First-principles data

## Ta5Sn3 (I4/mcm)
DFT (PBEsol) results
remark: doubtful: the average over energy may be far from the value at the Fermi level itself, and can even change the other way
density of states within about 0.4 eV of the Fermi level: 0.567 states/eV per atom

## monoclinic AgPd<sub>3</sub>Au<sub>2</sub>Sn<sub>8</sub> (Pm)
AM05 results
density of states within about 0.4 eV of the Fermi level: 0.365 states/eV per atom

## orthorhombic ordered Sr<sub>1.5</sub>Ca<sub>0.5</sub>Au<sub>3</sub>Ag (F222), at 2 GPa
DFT-LDA results
density of states within about 0.4 eV of the Fermi level: 0.342 states/eV per atom

## Ag4Sn3Se8 (R-3m), -1.6% biaxial strain in the (11-20) plane
DFT-LDA results
density of states within about 0.4 eV of the Fermi level: 0.321 states/eV per atom

## As10Te3 (R-3m)
rev-vdW-DF2 results
density of states within about 0.4 eV of the Fermi level: 0.185 states/eV per atom

## monoclinic Cd<sub>6</sub>SSe<sub>4</sub>Te (Cm), at 4.5 GPa
GAM results
density of states within about 0.4 eV of the Fermi level: 0.167 states/eV per atom

## monoclinic ordered Ba<sub>0.25</sub>Sr<sub>0.75</sub>AuSn (C2/m)
DFT (PBEsol) results
density of states within about 0.4 eV of the Fermi level: 0.554 states/eV per atom

## rhombohedral Sc<sub>3</sub>Ag<sub>3</sub>VTe<sub>8</sub> (R-3m), at 6 GPa
DFT (PBEsol) results
density of states within about 0.4 eV of the Fermi level: 0.393 states/eV per atom
spin polarisation near the Fermi level: 43.35 %
largest spin moment on one atom: 1.789 μB

## monoclinic Ca<sub>5</sub>Au<sub>2</sub> (C2/c), -3.6% uniaxial strain along [010]
DFT (r2SCAN) results
density of states within about 0.4 eV of the Fermi level: 0.792 states/eV per atom
energy relative to the unstrained cell: 3.851 meV/atom
uniaxial stress, positive in tension: -1.002 GPa

## CoNiZrSi2 (F222)
hybrid DFT (HSE06) results
density of states within about 0.4 eV of the Fermi level: 0.388 states/eV per atom

## orthorhombic Co<sub>6</sub>GaAl<sub>5</sub> (Cmmm)
r2SCAN+rVV10 results
density of states within about 0.4 eV of the Fermi level: 0.473 states/eV per atom

## trigonal MoGe<sub>3</sub>S<sub>4</sub>Se<sub>4</sub> (P3m1)
DFT-LDA results
density of states within about 0.4 eV of the Fermi level: 0.392 states/eV per atom

## orthorhombic V<sub>6</sub>WPd (Cmmm)
DFT (PBEsol) results
density of states within about 0.4 eV of the Fermi level: 0.887 states/eV per atom
energy relative to the I4/mmm order: -25.57 meV/atom

## orthorhombic SrPbCuO<sub>2</sub>F<sub>2</sub> (Cmcm)
r2SCAN+rVV10 results
density of states within about 0.4 eV of the Fermi level: 0.158 states/eV per atom

## orthorhombic Sc<sub>2</sub>TiN<sub>3</sub> (Cmmm)
hybrid DFT (HSE06) results
density of states within about 0.4 eV of the Fermi level: 0.176 states/eV per atom

## trigonal ordered Hf<sub>0.75</sub>Zr<sub>0.25</sub>Sb<sub>0.5</sub>As<sub>0.5</sub> (P-3m1), +3% biaxial strain in the (10-10) plane
hybrid DFT (HSE06) results
remark: doubtful: the average over energy may be far from the value at the Fermi level itself, and can even change the other way
density of states within about 0.4 eV of the Fermi level: 0.224 states/eV per atom